DFT results

Q: What does r2SCAN+rVV10 give for the 119Sn Mössbauer spectrum of CaPbSn2S4 (space group P2/m)?
A: The mean isomer shift against CaSnO3 or SnO2 is 3.99 mm/s.

Q: What does r2SCAN give for the 119Sn Mössbauer spectrum of Nd3Ir4Sn13 (space group Pm-3n)?
A: The mean isomer shift against CaSnO3 or SnO2 is 2.06 mm/s.

Task: estimate the r2SCAN+rVV10 result for the 119Sn Mössbauer spectrum of BiSn4Te2Se (space group P2/m).
Answer: mean isomer shift against CaSnO3 or SnO2 3.22 mm/s

Task: estimate the r2SCAN result for the 119Sn Mössbauer spectrum of Gd3Cu4Sn4 (space group Immm).
Answer: mean isomer shift against CaSnO3 or SnO2 1.70 mm/s

Task: estimate the r2SCAN result for the 119Sn Mössbauer spectrum of La2RhPd3Sn2 (space group P3m1).
Answer: mean isomer shift against CaSnO3 or SnO2 1.67 mm/s

Q: What does r2SCAN give for the 119Sn nuclear gamma resonance (NGR) spectrum of Ag2Ba3Sn4 (space group C2/m, No. 12)?
A: The mean isomer shift against CaSnO3 or SnO2 is 1.98 mm/s.

Task: estimate the r2SCAN result for the 119Sn Mössbauer spectrum of La2AgSn3 (space group Fmmm).
Answer: mean isomer shift against CaSnO3 or SnO2 1.81 mm/s

Q: What does r2SCAN give for the 119Sn Mössbauer spectrum of Sr3Ag4Sn4 (space group Immm)?
A: The mean isomer shift against CaSnO3 or SnO2 is 1.93 mm/s.

Task: estimate the r2SCAN result for the 119Sn nuclear gamma resonance (NGR) spectrum of Sn2Ti (space group Fddd, No. 70).
Answer: mean isomer shift against CaSnO3 or SnO2 2.25 mm/s

Task: estimate the r2SCAN result for the 119Sn nuclear gamma resonance (NGR) spectrum of IrNi3Sc2Sn4 (space group P-4m2, No. 115).
Answer: mean isomer shift against CaSnO3 or SnO2 1.57 mm/s

Q: What does r2SCAN give for the 119Sn nuclear gamma resonance (NGR) spectrum of ordered Sr0.5Ca0.5Sn3 (space group P4/mmm, No. 123)?
A: The mean isomer shift against CaSnO3 or SnO2 is 2.60 mm/s.

Task: estimate the r2SCAN+rVV10 result for the 119Sn nuclear gamma resonance (NGR) spectrum of Bi2Se7Sn4 (space group C2/m, No. 12).
Answer: mean isomer shift against CaSnO3 or SnO2 3.58 mm/s